Computed values

A cobalt atom occupying a nickel lattice site (site 1 of 2) in tetragonal Ni3AgAl4 (P4/mmm) (1/12 substitution) was studied in DFT (LDA) (remark: doubtful: it includes the strain energy of another functional's geometry), where its energy of substitution equals 0.14 eV.

Within r2SCAN+D3(BJ)-ATM+SOC, a niobium atom occupying a titanium lattice site (site 2 of 2) in orthorhombic Ta5Ti3C8 (C222) (1/6 substitution) (remark: doubtful: it includes the strain energy of another functional's geometry) is found to have an energy of substitution of 1.02 eV.

A neutral silver interstitial in trigonal AgCuF6 (P312) (24 atoms per supercell, pure elements as reference) was studied in DFT-r2SCAN, where its ΔE_f equals -0.58 eV.

Within BLYP, a neutral Mo vacancy (site 3 of 3) in W4Mo3CrC8 (Amm2) (32-atom cell, from the pure elements) (remark: doubtful: it includes the strain energy of another functional's geometry) is found to have a ΔE_f of 4.57 eV.

The (11-20) surface plane of rhombohedral KNCO (R3m) (10.4 Å thick layer) was studied in PET-OMAD-S (machine-learned potential), where its surface energy equals 0.18 J/m2.

Within MS0, Ba2SrIrO6 (C2/m) is found to have a net magnetization of 0.30 Bohr magnetons per atom.

Within DFT-PBEsol, the (11-20) surface plane of trigonal Hf3NbAl2 (P-3m1) (9.5 Å thick layer) is found to have a work function Φ of 4.40 eV.

Within DFT-PBEsol, rhombohedral AgAl7 (R-3m) (remark: without LO-TO splitting) is found to have an ω_max(Γ) of 326 cm^-1.